DFT results

Task: estimate the HSE06 ΔSCF on r2SCAN+rVV10 geometries result for a C atom (in C3H9Si; bonded to 3 H and Si; one of 3 alike) of the adsorbed product of the step O-H* + SiMe3(NMe2) → O-SiMe3* + HNMe2 on amorphous Al2O3 surface with OH at an areal density of 7.2 nm⁻² (0.90 nm⁻² coverage) (remark: not checked against measurements; one small patch, and a learned potential made the glass; the surface is metastable, as it has a lower form; the product may have lower forms).
Answer: C 1s core-electron binding energy (CEBE) relative to that of C with 3 H and one Si as bonded neighbours in the free Me3SiNMe2 molecule -1.04 eV

Q: What does ωB97M-V without VV10//ωB97X-D3(BJ) give for gaseous OsMe2 (name: dimethylosmium) (remark: not checked against measurements)?
A: The mean static electronic polarizability ⟨α⟩ is 11.5 Å3.

Q: What does r2SCAN+rVV10 give for cluster of 6 Mo atoms on Ti(0001) (lowest-energy isomer identified, without surface reaction) (remark: this method missed its lab check; rests on an intact structure that is metastable against reacting with the surface; the slab's magnetism may be an artefact)?
A: The E_b/n relative to isolated adatoms (positive = attractive) is 0.85 eV, the single-atom removal energy, referenced to an isolated adatom on the surface is 1.18 eV, the energy per metal atom referenced to the bulk phase of the metal is 1.08 eV, the per-atom atomisation energy of the adsorbed cluster into gas-phase atoms, leaving the clean slab is 4.91 eV, the dissociation energy into adsorbed 4-atom and 2-atom clusters is 1.20 eV and the dissociation energy into adsorbed 3-atom and 3-atom clusters is 1.34 eV.

Q: What does PBEsol on HSE06 geometries give for iron incorporated on the titanium sublattice in rutile (TiO2) (charge +1, spin 3/2, about C2v symmetry, nucleus: O with 3 Ti at 1.92 to 2.03 Å, 3.54 Å from the atom with the most spin, mean of 2 alike) (remark: this charge is never the stable one; the ground state is unsure)?
A: The isotropic hyperfine interaction with the oxygen-17 nucleus is -0.23 MHz, the uniaxial hyperfine constant b of the oxygen-17 nucleus (A∥ = a + 2b) is -0.64 MHz and the Voronoi atomic spin population ρ is 0.010 electrons.

Task: estimate the RPBE result for θ-TaN (remark: not checked against measurements).
Answer: ħ²ω_p² (Drude, E ∥ a) 1.07 eV² and cc component of the squared intraband plasma frequency, (ħω_p,cc)² 0.700 eV²

Q: What does r2SCAN+rVV10//rev-vdW-DF2 give for Sc(CH3NCH2)(N(CH3)2)2 adsorbed on Sc/Si-terminated ScSi(010) (axes c < a < b) (remark: the same calculation in rev-vdW-DF2 missed its lab check; the program warned about an electronic state)?
A: The ΔE_form (ref. Sc(s), CH4(g), NH3(g), H2(g)) is 1.26 eV.

Q: What does scalar-relativistic LDA give for an isolated Mg⁰–Tc⁰ atom pair (pair energy minus the sum of the isolated-atom energies, lowest state found) (remark: not checked against measurements)?
A: The interaction energy ΔE_int at 0.5 Å is 1009.7 eV, the interaction energy ΔE_int at 0.6 Å is 559.9 eV, the interaction energy ΔE_int at 0.7 Å is 336.8 eV, the interaction energy ΔE_int at 0.8 Å is 214.4 eV, the interaction energy ΔE_int at 0.9 Å is 140.0 eV and the interaction energy ΔE_int at 1 Å is 91.38 eV.

Task: estimate the LAK on r2SCAN geometries result for an O atom (bonded to 1 Ga and 3 Zn; to 1 Ga and 2 Zn without the defect; 3.81 Å from the defect) at an O vacancy holding one H (charge -1; as H on metal; the missing O was bonded to 2 Ga and 2 Zn; nearest metals Ga at 1.3 Å, Zn at 1.8 Å, Zn at 2.1 Å, Zn at 3.2 Å and Zn at 3.4 Å) in amorphous Ga-Zn oxide (Ga:Zn = 1:1) (remark: such values missed their lab check; a learned potential made the glass; metals trap two of the electrons, and in HSE06 such forms are almost never as stable as charge +1).
Answer: NQCC C_Q for ¹⁷O 1.97 MHz

Q: What does DFT-r2SCAN give for C on Si's site near the interface of SiO2 on the polar faces of 4H-SiC (1.4 Å into the 4H-SiC from interface 2, the C face, (000-1), of 4H-SiC against SiO2, at a site bonded to 4 C) (remark: one site in one model; includes a wider rearrangement of the stack; the same calculation in HSE06 missed its lab check)?
A: The spacing of the (q/q−1) and (q+1/q) charge transition levels, U_eff = ε(q/q−1) − ε(q+1/q), at q = +1 is -0.95 eV and the spacing of the (q/q−1) and (q+1/q) charge transition levels, U_eff = ε(q/q−1) − ε(q+1/q), at q = -1 is -0.11 eV.

Q: What does HSE06 (relaxed in HSE06) give for oxygen vacancy in amorphous indium–gallium–zinc oxide (In:Ga:Zn atomic ratio 5:1:6) (simulation cell of 162 atoms, sample ID 5) (remark: a learned potential made the glass; not checked against measurements)?
A: The migration energy for long-range transport measured from the global-minimum site, charge state +2 is 1.15 eV.

Task: estimate the scalar-relativistic ωB97M-V result for an isolated pair of neutral He and Se atoms (lowest electronic state found, head-on collision, by centre-of-mass energy) (remark: not checked against measurements).
Answer: turning-point distance for a collision energy of 1 eV 1.912 Å, turning-point distance for a collision energy of 3 eV 1.328 Å, turning-point distance for a collision energy of 10 eV 1.035 Å, turning-point distance for a collision energy of 30 eV 0.818 Å, turning-point distance for a collision energy of 100 eV 0.593 Å and turning-point distance for a collision energy of 300 eV 0.3945 Å

Task: estimate the DFT-HSE06 result for fluorine interstitial (F_i) in amorphous Ga-Zn oxide with Ga:Zn = 2:1 (fluoride site in the -1 state, F–cation distances 1.96 Å (Ga) and 1.99 Å (Zn), E_F at the CB edge, ref. ½F2) (remark: a learned potential made the glass; not checked against measurements; one site in one model).
Answer: defect formation energy E^f[X^q] for q = -1 -3.36 eV